## WBe4N4 [#160]
the study of doping limits (r2SCAN, against HSE06's band edges) results
p-type doping limit above the valence-band top: -0.06 eV
n-type doping limit below the conduction-band bottom: 1.49 eV